Calculated properties

Crystal, Space group, Theory, Result
MnPt3Cu, Cmcm, r²SCAN, mean Bader basin volume V_Bader of Mn 9.6 Å^3; mean Bader basin volume V_Bader of Pt 17.1 Å^3; mean Bader basin volume V_Bader of Cu 10.5 Å^3
GdPb3, Pm-3m, r²SCAN, real dielectric function ε1(633 nm) -18; imaginary permittivity ε″ at 633 nm 22
V2AuAl, I4/mmm, r2SCAN+SOC, vanadium orbital moment m_orb for S ∥ c -0.023 μ_B; μ_orb of V (spins ∥ a) -0.019 μ_B
Mg2Au, Pnma, r²SCAN, number of 5d electrons per gold atom in filled states 9.8; occupied Au 5d band centre relative to EF -5.16 eV
Ba2IrGa3, P63/mmc, r²SCAN, mean Bader basin volume V_Bader of Ba 26.3 Å^3; mean Bader basin volume V_Bader of Ir 27.0 Å^3; mean Bader basin volume V_Bader of Ga 22.1 Å^3
MnRuZn2, I4/mmm, r²SCAN, interband contribution to ε2 at 0.5 eV 24; interband contribution to ε2 at 0.75 eV 20; interband contribution to ε2 at 1 eV 18; interband contribution to ε2 at 1.25 eV 19; interband contribution to ε2 at 1.5 eV 19; interband contribution to ε2 at 2 eV 21
YCuMnTe3, Cmcm, r2SCAN+rVV10, magnitude of the Mn spin magnetic moment with spin-orbit coupling 4.26 μ_B
AgNiCl4, P2/m, HSE, computed band-gap energy 0.93 eV